[DFT-r2SCAN] Sn14Si16Bi5 (space group P-3, trigonal), spin-restricted: theoretical band gap = 0.18 eV